According to PBE+U, NiV2O3F6 (Cc, #9) has a maximum atom-resolved spin moment of 1.830 μB. At the DFT-HSE06 level, HfVO4 (P21, #4) shows a maximum atom-resolved spin moment of 1.012 μB. According to DFT-PBEsol, rhabdophane-type neodymium phosphate has a maximum atom-resolved spin moment of 2.823 μB. According to PBE+U, SrV2As2O10 (Fdd2, #43) has a maximum atom-resolved spin moment of 1.090 μB.